DFT results

| compound | space group | method | density [g/cm³] | energy above competing phases [meV/atom] | cohesive energy [eV/atom] |
|---|---|---|---|---|---|
| SrBe4O5 | Cmm2, #35 | DFT (r2SCAN) | 3.20 | 74 | 6.03 |
| LiSrAlN2 | P21/c, #14 | DFT (r2SCAN) | 3.89 | 40 | 4.39 |